Computed values

Crystal & Symmetry & System & Functional & Remark & Result \\
\hline
Al2Ti & Cmmm & jump of one host Ti atom into a neighboring Ti vacancy, 3.99 Å jump with fractional vector 0, 0, 1, with the a axis shorter than b & r2SCAN meta-GGA & not checked against measurements & energy barrier 5.62 eV \\
HfO2 & Pca21 & B on O's site, on the 4a site with 3 Hf + 1 O neighbours at a mean 2.21 Å & HSE06 hybrid DFT & an unsure finite-size correction; the host's gap may be too narrow & transition level above valence band (+5/+3) 3.51 eV; transition level below conduction band (+5/+3) 2.57 eV \\
Bi$_{3}$CuZr$_{5}$ & P6$_{3}$/mcm, no. 193 & after r2SCAN structural relaxation & r2SCAN with spin–orbit coupling & - & ballistic conductance per area (across the (0001) plane) 0.440 ×10¹⁵ S/m²; ballistic conductance per area (across the (10-10) plane) 0.198 ×10¹⁵ S/m²; ballistic conductance per area (across the (11-20) plane) 0.202 ×10¹⁵ S/m²; ballistic conductance per area (across the (10-11) plane) 0.378 ×10¹⁵ S/m² \\
[Zr(OH)$_{4}$(H$_{2}$O)$_{2}$](aq) + C$_{6}$H$_{8}$O$_{7}$(aq) = [Zr(C$_{6}$H$_{5}$O$_{7}$)(OH)(H$_{2}$O)$_{4}$](aq) + H$_{2}$O & - & ligand, in any protonation state: citrate & ωB97M-V/C-PCM//B3LYP-D4 with no outer waters & not checked against measurements, and ωB97M-V/SMD's mean absolute error on binding constants is 8.1 log units & log10 of the equilibrium constant at 25 °C 10.6 \\
CHCHCH/NiSi(111) adsorption system (Ni/Si-terminated, precovered with 13.0 Si atoms nm⁻²) & - & supercell area of 1.16 nm² & optB88-vdW//rev-vdW-DF2 & the same calculation in rev-vdW-DF2 missed its lab check on clean surfaces & formation energy (against CH4(g) and H2(g)) 2.61 eV; change in adsorption energy from the clean surface (positive if weaker) 0.22 eV \\
gas-phase reaction SiCl(OiPr)3 → Si(OiPr)3 + Cl & - & - & PBE0-D3(BJ) & - & bond dissociation enthalpy at 298 K 496.2 kJ/mol; reaction entropy at 298 K and 1 bar 150 J/(mol K) \\
Co & P63/mmc & free-standing 0.43 nm thick (10-10) film, 4 atomic layers, both faces Co-terminated and cut 0.71 Å above the next layer, 300 K, current along [1-210] & r2SCAN on rescaled PBEsol geometries & not checked against measurements & ballistic conductance per width 8.46 G₀/nm; ballistic conductance per cross-sectional area 1.53 ×10¹⁵ S/m²; ratio to the bulk's ballistic conductance per area 1.44; ratio to the bulk's conductivity (at the same constant relaxation time) 1.45; share of the ballistic conductance in the majority spin channel 41 % \\
bare (111) face of copper & - & tetrakis(tert-butoxo)hafnium adsorbed on a full inhibitor layer of butylphosphonic acid (bound by BuPO3H2 → PC4H10O3* + ½ H2; 5.4 per nm²), surface cell area 1.48 nm², p = 10 Pa & transition-state theory on r2SCAN+rVV10 & not checked against measurements; with estimated vibrations & log10 of the equilibrium fractional coverage by the intact molecule, ignoring reactions (250 °C) -11.8 \\
α-cristobalite SiO2(101) with 4.9 single silanols per nm² & - & etch step (*CH2)2(*O)SiF + HF(g) + NH3(g) → (*CH2)(*O)SiF2 + *CH3 + NH3(g) (HF breaking the Si-C back bond, with NH3 as the proton's relay; CH2 in place of two of the site's O neighbours), 1.63 nm² cell & r2SCAN+rVV10 & - & length of the new Si-F bond in the product 1.60 Å; length of the new C-H bond in the product 1.08 Å \\
one N atom replacing one O atom in amorphous In-Ga-Zn oxide (In:Ga:Zn atomic ratio 2:2:1) & - & O site, first coordination shell in the undefected structure: 2 Ga (1.83, 1.87 Å) + 1 In (2.19 Å) & HSE06 (relaxed in HSE06) & a learned potential made the glass; not checked against measurements, and a related check on crystals missed; one site in one model & effective correlation energy U 0.13 eV \\
amorphous oxide with a metal composition of In:Ga:Zn = 2:1:2 & - & Zn atom (bonded to 5 O; to 4 O without the defect; 2.62 Å from the defect) at interstitial H (charge -1; as a hydroxyl; nearest metals Ga at 2.4 Å, Zn at 2.4 Å, Zn at 2.6 Å, Zn at 2.7 Å and Zn at 2.9 Å) & r2SCAN meta-GGA & not checked against measurements; a learned potential made the glass; metals trap two of the electrons, and in HSE06 such forms are almost never as stable as charge +1; includes a lasting rearrangement of the glass; without the cell's charged background, about 0.2 eV higher per unit of positive charge; with the core hole its sign may differ & initial-state Zn 1s binding-energy shift (relative to its element's mean in the defect-free film) -0.45 eV; initial-state Zn 1s binding-energy shift (relative to the same atom without the defect) -0.52 eV \\
the gas-phase dissociative ionization e⁻ + Re(OH)2 → Re(OH) + OH⁺ + 2 e⁻ & - & - & B2GP-PLYP-D3(BJ)//ωB97X-D3(BJ) & not checked against measurements; a ground state's spin is unsure & thermochemical threshold energy at 0 K 17.52 eV \\
reaction Ir(cod)(Cp)* + O* → Ir(cyclo[CCH2CH2CHCHCH2CH2CH])(Cp)* + OH* on Ir(111) & - & cod: 1,5-cyclooctadiene & rev-vdW-DF2 & this method puts whole depositions too far uphill & reaction energy (each species adsorbed separately) -2.41 eV \\
amorphous InGaZnO4 of low density (5.24 g/cm³) & - & O atom (bonded to 1 In, 1 Ga and 2 Zn; 2.67 Å from the defect) at interstitial H (charge -1; as H on metal; nearest metals Ga at 1.6 Å, In at 2.7 Å, Ga at 2.7 Å, Ga at 2.9 Å and Zn at 2.9 Å) & r2SCAN meta-GGA & such values missed their lab check; a learned potential made the glass; usually not the lowest form at this charge & quadrupole coupling C_Q of ¹⁷O -1.43 MHz; field-gradient asymmetry η 0.75 \\
molybdenum (110) surface, bare before adsorption, with 10.7 × 10¹⁴ Br atoms/cm² adsorbed & - & 0.84 nm² supercell & r2SCAN+rVV10 & - & mean Bader charge before the modification (surface Mo bonded to 2 Br of the added atoms) -0.07 e; mean Bader charge after the modification (surface Mo bonded to 2 Br of the added atoms) 0.30 e; mean length of the intact back bonds to Mo before the modification (surface Mo bonded to 2 Br of the added atoms) 2.695 Å; mean length of the intact back bonds to Mo after the modification (surface Mo bonded to 2 Br of the added atoms) 2.711 Å \\
gas-phase reaction GeCl3(NHEt) → GeCl3(NH2) + C2H4 & - & - & ωB97M(2)//PBE0-D3(BJ) & not checked against measurements & reaction enthalpy at 298 K 73.6 kJ/mol \\
tungstenite (tungsten disulphide) & P6$_{3}$/mmc, no. 194 & complex formed by a vacant S site and a N-for-S substitution (Va$_{\mathrm{S}}$–N$_{\mathrm{S}}$), 2H polytype, at the measured lattice, charge +1, atom: W with 1 N at 1.94 Å and 4 S at 2.37 to 2.38 Å, 1.9 Å from the defect & r2SCAN meta-GGA & - & Bader charge of W (ground state) 1.51 e; change in the Bader charge of W (from the perfect crystal) 0.13 e \\
diamond cubic Si & Fd-3m & interstitial Tc, charge -1, spin 1, about Td symmetry, nucleus: Si with 4 Si at 2.35 to 2.36 Å, 5.93 Å from the atom with the most spin, mean of 12 alike & PBEsol on HSE06 geometries & sensitive to the k-mesh; the isotropic part lacks core polarization & isotropic ²⁹Si hyperfine coupling a -6.43 MHz; axial ²⁹Si hyperfine coupling b (A∥ = a + 2b) -0.35 MHz \\
dissociative electron capture by gaseous RhCl(CO)$_{2}$ to give Rh(CO)$_{2}$⁻ and atomic chlorine & - & - & r2SCAN-D4//ωB97X-D3(BJ) & not checked against measurements & thermochemical threshold energy at 0 K 1.59 eV \\
indium zinc oxide (amorphous, 1 In per 1 Zn) & - & O atom (neighbours Zn at 1.91 Å (which has 4 O), Zn at 2.02 Å (5 O), Zn at 2.06 Å (4 O), In at 2.23 Å (6 O)), pristine structure from quench run 4, 1 eV line broadening, absolute energy scale set by the measured peak of ZnO & LAK with a full core hole on r2SCAN geometries & not checked against measurements; a learned potential made the glass & peak cross-section of the O K-edge absorption (1st of 2 peaks) 1.04 Mb; peak cross-section of the O K-edge absorption (2nd of 2 peaks) 0.48 Mb \\
gaseous OsH3 & - & name: osmium trihydride & ωB97X-D3(BJ) & - & Os-H distance (center to ligand) 1.587 Å; H-Os-H angle 104 degrees \\
Al(CH$_{3}$)$_{2}$ClF* → Al(CH$_{3}$)$_{2}$F* + Cl* on the Al-terminated Al$_{3}$Ti(110) surface & - & - & RPBE//rev-vdW-DF2 & this method puts whole depositions too far uphill & reaction energy (each species adsorbed separately) 0.34 eV \\
AlMe2Cl adsorbed on chlorinated α-Al2O3(0001), with 5.1 terminal Cl and 5.1 bridging OH per nm² & - & non-dissociative adsorption, θ = 0.73 nm⁻² & RPBE-D3//r2SCAN+rVV10 & not checked against measurements & adsorption energy (against half a free [AlMe2Cl]2 molecule) 0.02 eV \\
indium zinc oxide (amorphous, 1 In per 2 Zn) & - & In atom (with a share of the trapped electrons; neighbours O at 2.08, 2.13, 2.20 and 2.26 Å; nearest metal In at 2.82 Å; 4.81 Å from the defect) at an O vacancy holding one H (charge -1; as H on metal; the missing O was bonded to 1 In and 2 Zn; nearest metals Zn at 1.8 Å, Zn at 2.0 Å, In at 2.2 Å, In at 3.2 Å and Zn at 3.3 Å) & r2SCAN meta-GGA & such values missed their lab check, which had only other elements; a learned potential made the glass; it may ionize in a larger cell; metals trap two of the electrons, and in HSE06 such forms are almost never as stable as charge +1 & quadrupole coupling C_Q of ¹¹⁵In 237 MHz; field-gradient asymmetry η 0.88 \\